Computed values

DFT-PBE run on Cs₂YAgF₆ (Fm3̄m, #225), +4.5% biaxial strain in the (110) plane, other dimensions held finished: mean distance to the closest neighbouring atom = 2.470 angstrom, shortest Ag–neighbor distance in the first coordination shell = 2.593 angstrom, maximum first-shell bond length around silver = 2.703 angstrom
DFT-PBE run on Cd₄Se₂STe (Pmm2, #25), -1.5% uniaxial strain along [100] finished: E_strain = 1.022 meV atom⁻¹, tension-positive uniaxial stress = -0.649 GPa